Simulation summary

- clean (101̄0) surface of β-Si₃N₄, C atom (bonded to 3 H and N; one of 2 alike) of intact adsorbed SiMe3(NMe2), adsorbed at an areal density of 0.76/nm²: r2SCAN ΔSCF on r2SCAN+rVV10 geometries (remark: not checked against measurements; a bond of the surface opens) XPS chemical shift of C 1s with respect to C bonded to 3 H and one N in gaseous (dimethylamino)trimethylsilane 1.09 eV, initial-state component of the C 1s chemical shift with respect to C with one N and 3 H neighbours in N,N-dimethyltrimethylsilylamine vapour 2.31 eV, final-state contribution to the C 1s core-level shift relative to C bonded to 3 H and N in gas-phase SiMe3(NMe2) -1.22 eV
- Ta₃₆Al₂₄C₄₀ (amorphous), formed by rapid cooling of the melt: LDA on PBEsol geometries (remark: some light atoms bonded to each other; a learned potential made the glass) DOS at EF 0.34 states/(eV atom)
- BN in F4̄3m, Ir(B): HSE06 (remark: spin-orbit coupling matters here, and is left out; less sure for a partly filled d or f shell; the host's gap may be too narrow) transition level ε(2+/+) measured from the VBM 1.57 eV, transition level ε(2+/+) measured down from the CBM 4.22 eV, transition level ε(+/0) measured from the VBM 2.75 eV, transition level ε(+/0) measured down from the CBM 3.04 eV, transition level ε(0/-) measured from the VBM 3.74 eV, transition level ε(0/-) measured down from the CBM 2.05 eV
- rhombohedral perovskite LaAlO₃, W(La): r2SCAN with HSE06 band edges (remark: spin-orbit coupling matters here, and is left out; less sure for a partly filled d or f shell; r2SCAN misplaces the host's 4f levels; the host's gap may be too narrow) transition level ε(3+/+) measured from the VBM 2.49 eV, transition level ε(3+/+) measured down from the CBM 2.83 eV, transition level ε(+/0) measured from the VBM 3.82 eV, transition level ε(+/0) measured down from the CBM 1.50 eV, transition level ε(0/-) measured from the VBM 4.72 eV, transition level ε(0/-) measured down from the CBM 0.60 eV
- F out-diffusion at the Mo(100) surface, F areal density 1.3 nm⁻², from the energetically preferred site 2.15–4.3 Å below the surface to that in the top 2.15 Å: r2SCAN+rVV10 + harmonic transition-state theory on rescaled rev-vdW-DF2 geometries and vibrations (remark: not checked against measurements) log10 of the rate coefficient in 1/s at 200 °C 9.5, log10 of the rate coefficient in 1/s at 300 °C 10.1, log10 of the rate coefficient in 1/s at 400 °C 10.6
- reaction Al(C2H5)2(hfac)* → Al(C2H5)2* + hfac* on Al/Cu-terminated η2-CuAl(001) (axes b < c < a), hfac: hexafluoroacetylacetonate: RPBE//rev-vdW-DF2 (remark: a lower path, on which other bonds change too, may exist; only an estimate, as no saddle converged) forward barrier Ea,fwd, referenced to the adsorbed reactant 1.70 eV, ETS − E(gas-phase reactant) 1.01 eV
- diamond(100)-(2×1), with one H on each dimer atom, etch step (*C)2(*CH)CH + HF(g) → (*C)2CHF + *CH2 (HF breaking the C-C dimer bond), 1.01 nm² cell: HSE06-D3(BJ)//r2SCAN+rVV10 with a CCSD(T) cluster correction (remark: not checked against measurements) ΔE_ads prior to reaction (< 0 when bound) -0.12 eV, reaction energy ΔEr (product relative to isolated reactants) 1.61 eV
- 4H-SiC in P63mc, interstitial Cr, 4H polytype, charge +1, 1 unpaired electron, no free-carrier scattering, 1e20 defects/cm³: PBEsol (partly with r2SCAN force constants) + T-matrix and Boltzmann transport (remark: the same calculation in r2SCAN missed its lab check on dopants that give free carriers; the defect's scattering is probably a little low; leaves out scattering by the defect's spin or reorientation) lattice thermal conductivity perpendicular to the c axis at 300 K 230 W m-1 K-1, phonon thermal conductivity parallel to the c-axis at T = 300 K 197 W m-1 K-1